Q: What does rVV10 give for monoclinic BaO<sub>4</sub> [P2/m, No. 10]?
A: The mean distance from the Ba site to its 10 nearest neighbours is 2.829 Å.